SevenNet-l3i5 (machine-learned potential) gives PtCoGe (P3m1) (remark: without LO-TO splitting) a highest phonon wavenumber at q = 0 (without LO–TO splitting) of 250 cm⁻¹.
HISS gives the (0001) surface of Fr2RbSb (P63/mmc) (18.0 Å film) a calculated direct band gap of 0.723 eV.
DFT-PBEsol gives a neutral Ga-on-P antisite (site 2 of 2) in GaAl5P3Sb3 (Pmm2) (24-atom cell) a calculated energy gap between occupied and unoccupied states of 0.000 eV.
MACE-MPA-0 (machine-learned potential) predicts that Sc6Sn2N (Fm-3m) has a ΔEf of -0.84 eV atom⁻¹.
DFT-HSE06 predicts that Li2Ba2BiSb (Imma) has a D_calc of 5.409 g/cm³, an average nearest-neighbor distance ⟨dNN⟩ of 3.118 Å, a cell parameter a of 7.051 Å, a unit-cell parameter b of 7.050 Å, a length of lattice vector c of 15.30 Å and an average distance d_avg from Bi to the 4 nearest atoms of 2.992 Å.
DFT-PBEsol gives Cs2IrClBr5 (I4mm) a shear sound speed (polycrystalline) of 1.069 km s⁻¹ and a ΘD (elastic) of 111.8 K.
DFT (LDA) gives the (0001) surface of Ir4Ni (R-3m) (10.7 Å film) (remark: doubtful: it includes the strain energy of another functional's geometry) a surface energy σ of 3.37 J/m^2.
r2SCAN+SOC gives the (110) surface of ZrNH (F-43m) (8.8 Å film) an ionisation energy of 4.58 eV.
optB88-vdW predicts that Sr2AuN (R3m) has a hole effective mass mh* harmonically averaged over directions of 2.803 mₑ.
DFT (LDA) predicts that the (100) surface of TaNb8 (I4/mmm) (9.8 Å film) has a N(E) within ~0.2 eV of EF of 0.983 states/eV per atom.
PBEsol+DMFT predicts that the (010) surface of FeCoPt2 (Cm) (5.4 Å film) has a largest paramagnetic-state d-shell local moment at long times of 2.900 μB and a largest instantaneous d-electron local moment of 3.032 μB.
DFT-PBEsol predicts that HfZr5C4 (C2/m) has a ΔEf of -0.79 eV atom⁻¹.
DFT-PBEsol gives the neutral Si vacancy in Na2MnSiSe4 (P-4) (32-atom cell) a total magnetic moment per cell of 0.000 μB and a largest atomic spin magnetic moment of 3.457 μB.
DFT (LDA) gives a neutral B interstitial defect in Ag9Cu (Pmmm) (40-atom cell) a N(E) within ~0.4 eV of EF of 0.272 states/eV per atom.
r2SCAN+rVV10 predicts that Pb2CdO2I2 (C2/m) has a hole effective mass mh* harmonically averaged over directions of 1.075 mₑ.
vdW-DF2 gives YScPt2 (P4/mmm) a N(E) within ~0.4 eV of EF of 0.635 states/eV per atom.